Task: estimate the HSE06-D3(BJ)//r2SCAN+rVV10 result for the reaction [C8H17S]* + Hf(NMe2)4 → NMe2* + [C8H17S]Hf(NMe2)3 (Hf(NMe2)4 = tetrakis(dimethylamido)hafnium) at a full inhibitor layer of 1-octanethiol (bound by OctSH + OH* → C8H17S* + H2O; 4.2 per nm²), less one molecule per cell, on a-HfO2 slab with 6.7 surface OH per nm² (1.19 nm² cell) (remark: not checked against measurements; one patch of a glass that a learned potential made).
Answer: reaction energy to the adsorbed products, relative to the separated reactants 0.00 eV

Task: estimate the HSE06-D3(BJ)//r2SCAN+rVV10 result for the reaction [C8H17O3P]H* + Hf(NMe2)4 → [C8H17O3P]Hf(NMe2)3* + HNMe2 (Hf(NMe2)4 = tetrakis(dimethylamido)hafnium) at a full inhibitor layer of octylphosphonic acid (bound by OctPO3H2 + OH* → PC8H18O3* + H2O; 4.1 per nm²), less one molecule per cell, on amorphous SiO2 with 4.1 OH per nm² (1.45 nm² cell) (remark: not checked against measurements; one patch of a glass that a learned potential made; the reference layer relaxed to a lower form; the slab has a lower form).
Answer: reaction energy to the adsorbed products, relative to the separated reactants -1.31 eV

Q: What does optB88-vdW//r2SCAN+rVV10 give for the reaction Ru(acac)2(CO)2 → C12H13O6Ru* + H* (by C-H scission, with the H going to the surface's N; Ru(acac)2(CO)2 = bis(acetylacetonato)dicarbonylruthenium) at a full inhibitor layer of aniline (bound by aniline → C6H6N* + ½ H2; 4.5 per nm²), less one molecule per cell, on TiN(100) (clean surface) (1.78 nm² cell) (remark: not checked against measurements)?
A: The reaction energy to the adsorbed products, relative to the separated reactants is 0.84 eV.

Q: What does r2SCAN+rVV10 give for the reaction Ru(EtCp)2 → Ru(EtCp)* + EtCp* (Ru(EtCp)2 = bis(ethylcyclopentadienyl)ruthenium) on clean Cu(110) (1.08 nm² cell) (remark: not checked against measurements)?
A: The reaction energy to the adsorbed products, relative to the separated reactants is -2.22 eV.

Q: What does optB88-vdW//r2SCAN+rVV10 give for the reaction HfCp(NMe2)3 → Hf(C5H5)(NMe2)2* + NMe2* (HfCp(NMe2)3 = (cyclopentadienyl)tris(dimethylamido)hafnium) at a full inhibitor layer of (dimethylamino)dimethyl(octyl)silane (bound by SiMe2(nOct)(NMe2) → SiC11H26N* + CH3*; 1.3 per nm²) on clean W(110) (1.48 nm² cell) (remark: not checked against measurements; the inhibitors move aside, over an unknown barrier)?
A: The reaction energy to the adsorbed products, relative to the separated reactants is 0.46 eV.